trigonal LaZn2Ge2 [P-3m1, trigonal] by PBEsol → lowest optical phonon at the zone centre (negative if imaginary) 55.40 cm⁻¹
GaN, +3% (10-10) biaxial strain by PET-MAD-S 1.6 (machine-learned potential) → lowest optical phonon at the zone centre (negative if imaginary) 140.5 cm⁻¹
tetragonal Al5P2Sb3 [I-4m2, tetragonal] by r2SCAN → lowest optical phonon at the zone centre (negative if imaginary) 60.63 cm⁻¹, mean lattice thermal conductivity at 300 K 30.11 W/(m K), lattice thermal conductivity across the c axis at 300 K 35.62 W/(m K), mean lattice thermal conductivity at 300 K with a single isotope of each element 30.81 W/(m K)
MoAg [P21/m] by EAM (force field) (remark: doubtful) → lowest optical phonon at the zone centre (negative if imaginary) 74.39 cm⁻¹
orthorhombic CdHg3Te4 [Amm2, orthorhombic], shear strain of +3.6% between the [001] and [100] directions by PBEsol → lowest optical phonon at the zone centre (negative if imaginary) 18.85 cm⁻¹
monoclinic Na2ZnSnSTe3 [Cm, monoclinic] by r2SCAN → lowest optical phonon at the zone centre (negative if imaginary) 39.49 cm⁻¹
tetragonal CdZn3O4 [P-4m2, tetragonal], ε_[001] = +0.5%, uniaxial by PBEsol → lowest optical phonon at the zone centre (negative if imaginary) 62.92 cm⁻¹
rhombohedral In3BSbAs3 [R3m, rhombohedral] by PBEsol → lowest optical phonon at the zone centre (negative if imaginary) 33.61 cm⁻¹
tetragonal ZrTiZn [I4mm, tetragonal] by N12 → lowest optical phonon at the zone centre (negative if imaginary) 164.7 cm⁻¹
orthorhombic Cu6SnWSe4S4 [Imm2, orthorhombic], +2.4% (010) biaxial strain by PET-OMat-S (machine-learned potential) → lowest optical phonon at the zone centre (negative if imaginary) 49.37 cm⁻¹
monoclinic SrPb2O2Cl2 [C2/m, monoclinic] by rVV10 → lowest optical phonon at the zone centre (negative if imaginary) 51.50 cm⁻¹
tetragonal TaNi2Si2 [I4/mmm, tetragonal] by HSE06 → lowest optical phonon at the zone centre (negative if imaginary) 135.6 cm⁻¹